Computed values

* CuScSi (P31m), hafnium atom occupying a scandium lattice site, 1 in 9: DFT (PBEsol) substitution energy E$_{sub}$ 0.25 eV
* beta-SbO$_{2}$ (C2/c), selenium atom occupying an antimony lattice site (4-fold site), 1 in 12: PET-OMat-S (machine-learned potential) substitution energy E$_{sub}$ 3.11 eV
* NiCo2S4 (I41/amd), Pd substituting for Co, 1 in 8: DFT (PBE) (remark: doubtful: it includes the strain energy of another functional's geometry) substitution energy E$_{sub}$ 0.62 eV
* NiCo$_{2}$Si$_{6}$ (P$\bar{3}$m1), lithium atom occupying a nickel lattice site, 1 in 4: DFT (PBE) (remark: doubtful: it includes the strain energy of another functional's geometry) substitution energy E$_{sub}$ 2.61 eV
* AlB2-type TiB2 (P6/mmm), Sc substituting for Ti, 1 in 8: DFT (r2SCAN) substitution energy E$_{sub}$ 0.67 eV
* YSeH (P$\bar{6}$m2), calcium atom occupying an yttrium lattice site, under +0.5% of biaxial strain in the (0001) plane (on the ordered crystal's own axes), 1 in 8: PET-OMat-S (machine-learned potential) substitution energy E$_{sub}$ 1.10 eV
* WSiC$_{2}$ (R3m), chromium atom occupying a tungsten lattice site, 1 in 7: AM05 (remark: doubtful: it includes the strain energy of another functional's geometry) substitution energy E$_{sub}$ -0.03 eV
* SnSi$_{3}$C$_{4}$ (P3m1), antimony atom occupying a silicon lattice site (site 2 of 3), 1 in 12: DFT (PBE) (remark: doubtful: it includes the strain energy of another functional's geometry) substitution energy E$_{sub}$ 3.85 eV
* Ta$_{3}$ZrHf$_{2}$N$_{6}$ (P3m1), sulfur atom occupying a nitrogen lattice site (site 6 of 6), 1 in 24: r2SCAN+rVV10 substitution energy E$_{sub}$ 3.23 eV
* YLa$_{3}$O$_{6}$ (P3m1), nitrogen atom occupying an oxygen lattice site (site 4 of 6), 1 in 18: SevenNet-l3i5 (machine-learned potential) substitution energy E$_{sub}$ 5.30 eV
* AlGa$_{2}$As$_{2}$Sb (P3m1), lead atom occupying a gallium lattice site (next to 1 As and 3 Sb), 1 in 8: DFT (PBE) (remark: doubtful) substitution energy E$_{sub}$ 1.48 eV
* Si$_{3}$C$_{2}$Ge (I$\bar{4}$m2), nitrogen atom occupying a carbon lattice site, 1 in 10: PET-MAD-S 1.6 (machine-learned potential) substitution energy E$_{sub}$ 0.21 eV
* GaAlH$_{6}$ (Imma), mercury atom occupying an aluminum lattice site, 1 in 4: DFT-LDA substitution energy E$_{sub}$ 2.49 eV
* SnZnSb$_{2}$ (I$\bar{4}$2d), tellurium atom occupying an antimony lattice site, 1 in 16: optB88-vdW (remark: doubtful: it includes the strain energy of another functional's geometry) substitution energy E$_{sub}$ -0.29 eV
* GaAlAs2 (Cm), Si substituting for Ga (site 2 of 2), 1 in 9: DFT (PBEsol) substitution energy E$_{sub}$ 1.40 eV
* K$_{6}$Cl$_{5}$Br (P2/m), strontium atom occupying a potassium lattice site (site 4 of 4), 1 in 12: DFT (PBE) substitution energy E$_{sub}$ 0.89 eV